Calculated properties

barium palladium gold germanide (BaPdAuGe2) in Cmme, orthorhombic, K dopant on a Ba site, 1-in-6 replacement
functional: r2SCAN+SOC
remark: doubtful: it includes the strain energy of another functional's geometry
substitution energy: 1.83 eV

magnesium titanium nitride (MgTi4N5) in Immm, orthorhombic, (001) surface, 14.9 Å thick film
functional: r²SCAN
DOS near EF (about ±0.2 eV): 0.391 states/eV per atom

magnesium bismuth nitride (Mg4Bi2N) in I4/mmm, tetragonal, (100) surface, 10.9 Å thick film
functional: r²SCAN
γ_surf: 0.67 J m-2

MnFe4 in R-3m, Cu substituting for Mn, 1 in 7
functional: GGA-PBEsol
DOS near EF (about ±0.4 eV): 1.124 states/eV per atom
spin polarisation of the electronic states near the Fermi level: 35.91 %
total spin magnetic moment of the cell: 63.03 Bohr magnetons
maximum site-projected spin moment: 2.134 Bohr magnetons

Sn3Ge8Si in P3m1, trigonal, Al dopant on a Si site, 1-in-4 replacement
functional: r²SCAN
length of lattice vector a: 4.141 Å
lattice parameter c: 20.66 Å
doped-site bond distance d_avg, averaged over the 4 nearest neighbours: 2.499 Å
volumetric strain based on volume per atom: 0.133 %

Ni2Ag2Cu2Al9 in P3m1, Mg substituting for Cu (site 2 of 2), 1 in 6
functional: HSE
DOS near EF (about ±0.4 eV): 0.199 states/eV per atom

In3B2PAs4 in Imm2
functional: HISS
remark: doubtful
theoretical band gap: 0.63 eV

Nb-Pd compound Nb5Pd2 in I4/mmm, tetragonal, (100) surface, 6.6 Å thick film
functional: GGA-PBEsol
theoretical band gap: 0.00 eV